Calculations on RbTlSrCr₂O₈ (R3m) with r2SCAN+rVV10 yield a magnetic moment of 0.00 Bohr magnetons per atom.
Calculations on Na2HgSnS4 (I-4) with r2SCAN+rVV10 yield a magnetic moment of 0.00 Bohr magnetons per atom.
With DFT-HSE06, we obtain for LaGaO₃ (Pm3̄m) a magnetic moment of 0.00 Bohr magnetons per atom.
Calculations on MgScAlO₄ (R3m) with DFT-r2SCAN yield a magnetic moment of 0.00 Bohr magnetons per atom.